MgGaTlSe$_{2}$Te$_{2}$ (space group C2) by r2SCAN+SOC → volume 31 Å³ per atom